First-principles data

- cubic N2 Si1 (110) surface (No. 205), 4.7 Å thick film: WC electron affinity 4.9 eV